At the LAK on r2SCAN geometries level, an O atom (bonded to 3 In and 1 Zn; 3.46 Å from the defect) at an O vacancy holding two H (charge +2; as one H on metal and a hydroxyl; the missing O was bonded to 4 In and 1 Zn; nearest metals Zn at 2.0 Å, In at 2.3 Å, In at 2.6 Å, In at 2.7 Å and In at 2.8 Å) in amorphous In-Zn oxide (In:Zn = 5:1) (remark: such values missed their lab check; a learned potential made the glass) shows a quadrupole coupling C_Q of ¹⁷O of -3.07 MHz. According to HSE06, an oxygen vacancy (VO) in hexagonal lanthanum(III) oxide (space group P-3m1) (charge -1, spin 1/2, on the O site with 6 La at a mean 2.73 Å, about C3v symmetry, nucleus: La with 7 O at 2.37 to 2.82 Å, with the most spin, mean of 3 alike) (remark: this charge is never the stable one; the defect's images may have set the spin's place) has a net spin on the atom (in its Voronoi cell) of 0.079 electrons, a net p spin on the atom (in its PAW sphere) of 0.003 electrons, a net d spin on the atom (in its PAW sphere) of 0.034 electrons and a net f spin on the atom (in its PAW sphere) of 0.009 electrons. According to r2SCAN+rVV10, a freestanding Hf0.5Zr0.5O2 membrane with (111) faces and 5 cation layers, derived from the centrosymmetric Pbcn polymorph (4 H2O adsorbed on each side of the slab per 48 Å² cell, Hf and Zr on alternating planes, indexed to a 4.9 × 5.7 × 5.2 Å bulk cell) (remark: not checked against measurements; some molecules are loosely bound and turn easily; sensitive to the arrangement of H) has a mean bond length of OH bound to 2 cations (at the face with the lower vacuum level) of 2.14 Å, a mean Bader charge of OH bound to 2 cations (at the face with the lower vacuum level) of -0.69 e, a mean Bader charge of H2O bound to no cations (at the face with the lower vacuum level) of 0.00 e, a mean bond length of H2O bound to 1 cation (at the face with the lower vacuum level) of 2.29 Å and a mean Bader charge of H2O bound to 1 cation (at the face with the lower vacuum level) of 0.00 e. According to r2SCAN, monoclinic P21/c Hf0.75Zr0.25O2 with 3.12% cation-site Sr doping and 1.56% of O sites vacant for charge compensation (zero pressure, one Hf23Zr8SrO63 SQS) (remark: not checked against measurements) has a mean optical permittivity of 4.57. According to r2SCAN + T-matrix and Boltzmann transport, a molybdenum substitutional on aluminum (MoAl) in corundum (aluminium oxide) (charge q = 0, 2S = 3, n_def = 1×10²⁰ cm⁻³, direction-averaged) (remark: this method missed its lab check; leaves out scattering by the defect's spin or reorientation) has a lattice thermal conductivity at 300 K (with only the defect's mass change) of 31.7 W/(m K) and a lattice thermal conductivity at 300 K (with only the defect's force-constant change) of 35.9 W/(m K). At the r2SCAN level, Sc5Ge3 (space group P63/mcm) (r2SCAN structure) shows a ballistic conductance per area (across the (0001) plane) of 0.233 ×10¹⁵ S/m², a ballistic conductance per area (across the (10-10) plane) of 0.191 ×10¹⁵ S/m², a ballistic conductance per area (across the (11-20) plane) of 0.191 ×10¹⁵ S/m² and a ballistic conductance per area (across the (10-11) plane) of 0.225 ×10¹⁵ S/m². According to r2SCAN+rVV10, the reaction SiH2(g) + Cl* → SiH2Cl* (insertion in a surface bond) at a surface Si atom on Cl-covered Si(110) (1.25 nm² cell) (remark: includes the strain of a crowded layer) has a length of the new Si-Si bond in the product of 2.43 Å and a length of the new Si-Cl bond in the product of 2.05 Å. According to HSE06, Na on Si's site in 3C-SiC (space group F-43m) (remark: a charge may not be stable) has a transition level above valence band (-1/-2) of 1.93 eV and a transition level below conduction band (-1/-2) of 0.30 eV. According to r2SCAN on r2SCAN+rVV10 geometries, an N atom (bonded to 2 C and Y; one of 6 alike) of gaseous tris(N,N'-diisopropylformamidinato)yttrium (Y(iPr-fmd)3) (isolated molecular species) has a Bader charge of N (ground state) of -1.42 e and a Bader charge of N (with the core hole, counting its charge) of -1.25 e. According to RPBE, grain-boundary In in bcc Mo, S3 (112)[1-10] symmetric tilt boundary (0.73 nm² per solute atom) (remark: only its sign in r2SCAN was checked against measurements) has a Rice-Wang change in the work of separation per solute atom (negative if embrittling) (solute at its most stable site on either fracture surface) of -2.04 eV. At the r2SCAN-D4//ωB97X-D3(BJ) level, the gas-phase ion-pair formation e⁻ + HfCp2(OH) → HfCp(OH)⁺ + Cp⁻ + e⁻ (remark: not checked against measurements) shows a thermochemical threshold energy at 0 K of 8.63 eV. At the HSE06 level, an indium vacancy (VIn) in indium gallium zinc oxide (space group P2/m) (cation-ordered phase, lowest-total-energy configuration at each defect charge) (remark: not checked against measurements) shows a slope of the formation energy with tensile biaxial strain in the (001) plane (charge -3, Fermi level at the valence band top) of -83 meV/% and a slope of the formation energy with tensile strain under uniaxial stress along [100] (charge -3, Fermi level at the valence band top) of -11 meV/%. At the r2SCAN + Landauer transport level, the Σ5 (310)[001] symmetric tilt grain boundary in fluorite CoSi2 (remark: this method missed its lab check on pure metals' clean boundaries; a lower structure may exist) shows a specific resistance of 2.36 fΩ m², a mean electron reflection probability of 65.2 % and a Landauer conductance per area of 0.2765 ×10¹⁵ S/m². At the transition-state theory on HSE06-D3(BJ)//r2SCAN+rVV10 level, the reaction Bi (adatom) + P (top layer) → Bi (top layer) + P (adatom) (an adatom's exchange into the top layer) on bare GaP(110) (A = 1.25 nm² per surface cell) (remark: not checked against measurements; a lower path may exist) shows a log10 of the rate constant of crossing the barrier in s⁻¹ (400 °C) of -2.4, a log10 of the rate constant of crossing the barrier in s⁻¹ (550 °C) of 0.4 and a log10 of the rate constant of crossing the barrier in s⁻¹ (700 °C) of 2.2. At the r2SCAN+rVV10 level, Ru_3 cluster on monolayer WSe2 (lowest-energy non-flat-lying structure) shows a shortest Ru-Ru distance within the cluster of 2.32 Å, a shortest distance to a surface Se atom of 2.32 Å, a net Bader charge on the cluster of 0.25 e, a net Hirshfeld spin moment on the cluster of 2.0 μB and an adhesion energy against the free cluster frozen in this shape (positive if bound) of 2.59 eV. At the scalar-relativistic Hartree-Fock level, the isolated neutral Te–Cs diatomic system (collision: head-on, energy: CM frame, electronic state: lowest found) (remark: not checked against measurements) shows a distance of closest approach (at 1000 eV) of 0.755 Å and a distance of closest approach (at 3000 eV) of 0.539 Å. At the HSE06 level, a molybdenum substitutional on hafnium (MoHf) in m-hafnium dioxide (charge -1, spin 3/2, about C1 symmetry, nucleus: O with 2 Hf at 2.02 to 2.10 Å and 1 Mo at 2.11 Å, 2.11 Å from the atom with the most spin) shows an isotropic ¹⁷O hyperfine coupling a of 2.35 MHz, an axial ¹⁷O hyperfine coupling b (A∥ = a + 2b) of 1.33 MHz, a quadrupole coupling eQVzz/h of ¹⁷O of -2.07 MHz, a field-gradient asymmetry η of 0.54, a net spin on the atom (in its Voronoi cell) of 0.070 electrons and a net s spin on the atom (in its PAW sphere) of -0.001 electrons. According to r2SCAN, a tungsten substitutional on zirconium (WZr) in baddeleyite (zirconium oxide) (most favourable atomic arrangement for each defect charge) (remark: the supercell may bias an open shell's anisotropy; not checked against measurements) has a lowest principal value of the elastic dipole (positive if it expands the crystal) (charge +1, Fermi level at the valence band top) of -10.3 eV, a middle principal value of the elastic dipole (positive if it expands the crystal) (charge +1, Fermi level at the valence band top) of -5.7 eV and a highest principal value of the elastic dipole (positive if it expands the crystal) (charge +1, Fermi level at the valence band top) of -3.2 eV. According to r2SCAN, a Zn atom (bonded to 4 O; 3.61 Å from the defect) at interstitial H (charge -1; as a hydroxyl; nearest metals Zn at 2.3 Å, Zn at 2.4 Å, Zn at 2.4 Å, Zn at 2.5 Å and In at 2.8 Å) in amorphous In-Zn oxide (In:Zn = 1:5) (remark: not checked against measurements; a learned potential made the glass; it may ionize in a larger cell; metals trap two of the electrons, and in HSE06 such forms are almost never as stable as charge +1; without the cell's charged background, about 0.2 eV higher per unit of positive charge; with the core hole its sign may differ) has an initial-state Zn 1s binding-energy shift (relative to its element's mean in the defect-free film) of 0.58 eV and an initial-state Zn 1s binding-energy shift (relative to the same atom without the defect) of -0.02 eV. According to HSE06, near-interfacial H_i defect in an a-HfO2/a-InGaZnO4 stack (5.8 Å into the amorphous InGaZnO4 from interface 1, bonded to 1 O at charge +1, bonded to 1 Ga + 1 In + 1 Zn at charge -1) (remark: one site in one model; one charge is only metastable; the glass itself may hold the carrier; this method missed its lab check; includes rebonding) has a mass-weighted displacement ΔQ between the charge states (+1/-1) of 15.5 amu^½ Å. At the harmonic transition-state theory on rev-vdW-DF2 level, the dissociation of adsorbed Al(N(CH3)2)2(Cp) into adsorbed Al(N(CH3)2)2 and adsorbed Cp on Al/Co-terminated CoAl(110) (remark: this method missed its lab check on barriers) shows a log10 of the backward rate constant in s⁻¹ (300 °C, per site at unit coverages) of 8.3 and a log10 of the reaction probability per collision from the gas (300 °C) of 0.0. At the r2SCAN level, silver at the (001) twist boundary (Σ5) of fcc copper (substitutional at Cu site, 3.13 solute atoms/nm²) shows a shortest Ag-Cu distance of 2.66 Å, a Bader charge of the Ag solute of -0.11 e and an expansion normal to the boundary, relative to the clean one of 0.11 Å. According to LAK on r2SCAN geometries, a Zn atom (bonded to 4 O at 1.88 to 2.12 Å) in amorphous In-Ga-Zn oxide (In:Ga:Zn = 2:2:1) (defect-free, quenched sample 2) (remark: such values missed their lab check; a learned potential made the glass; the sign means little, as η is near 1) has a quadrupole coupling C_Q of ⁶⁷Zn of 23.0 MHz. At the CCSD(T)//ωB97X-D3(BJ) level, H⁻ production by DEA to gas-phase SiH2(AsH3) with SiH(AsH3) as the neutral fragment (remark: not checked against measurements) shows a thermochemical threshold energy at 0 K of 2.49 eV.